DFT results

* amorphous indium gallium zinc oxide with an atomic ratio of In:Ga:Zn = 1:3:6, 42 Zn atoms, non-defective cell, melt-quench realization 6: r²SCAN (remark: not checked against measurements; a learned potential made the glass) standard deviation over atoms of the initial-state Zn 1s shift 0.29 eV, lowest initial-state Zn 1s binding-energy shift (relative to their mean) -0.68 eV, highest initial-state Zn 1s binding-energy shift (relative to their mean) 0.46 eV
* amorphous In-Zn oxide (In:Zn = 1:2), 48 Zn atoms, defect-free, quenched sample 3: r²SCAN (remark: not checked against measurements; a learned potential made the glass) standard deviation over atoms of the initial-state Zn 1s shift 0.23 eV, lowest initial-state Zn 1s binding-energy shift (relative to their mean) -0.53 eV, highest initial-state Zn 1s binding-energy shift (relative to their mean) 0.46 eV